Calculated properties

Al₄InN₂Sb₃ (R3m, #160) by PBEsol+D3(BJ) (remark: doubtful) => density of states within about 0.2 eV of the Fermi energy 0.252 states/eV per atom
CaZnGa2Al (I-4m2) by PET-OMAD-S (machine-learned potential) (remark: without LO-TO splitting) => top zone-centre optical mode 264 1/cm
Zn₂Mg₂S₃Te (Amm2, #38) by MACE-MPA-0 (machine-learned potential) (remark: without LO-TO splitting) => top zone-centre optical mode 349 1/cm
Ga₂LiGe (P4/mmm, #123) by r2SCAN => atomic volume 16.6 Å^3/atom
In₂Te (C2/m, #12), -1.5% biaxial strain in the (001) plane by SOGGA => density of states within about 0.2 eV of the Fermi energy 0.353 states/eV per atom, strain energy 0.195 meV atom⁻¹, ⟨σ∥⟩ (tension positive) -0.309 GPa
VMn2 (I4/mmm) by BLYP => density of states within about 0.2 eV of the Fermi energy 1.279 states/eV per atom, mean Fermi velocity ⟨vF⟩ 2.952 10⁵ m/s
η-Ti₃N₂ (R-3m, #166) by r2SCAN => atomic volume 11.4 Å^3/atom
Cu₃TiS₄ (P-43m, #215) by HSE12s+SOC => atomic volume 21.6 Å^3/atom
LiLaOSe (P4/nmm, #129) by MS1 => reciprocal of the direction-averaged inverse hole effective mass 0.671 mₑ
Ni₂SrSi₂ (I4/mmm, #139), -3.6% biaxial strain in the (001) plane by r2SCAN => unit-cell edge length a 3.903 Å, unit cell dimension c 10.75 Å, crystallographic density Dx 5.297 g/cm^3, average nearest-neighbor distance 2.439 Å, shortest Si–neighbor distance in the first coordination shell 2.256 Å, distance from silicon to the furthest atom in its first coordination sphere 2.256 Å
LaCoSi (I41md), on the lattice of LaPdSi by PBEsol => frequency of the lowest Γ-point optical mode (negative values denote imaginary frequencies) 49.46 1/cm
chalcopyrite SnZnN₂, -0.5% biaxial strain in the (001) plane by PBEsol => frequency of the lowest Γ-point optical mode (negative values denote imaginary frequencies) 135.6 1/cm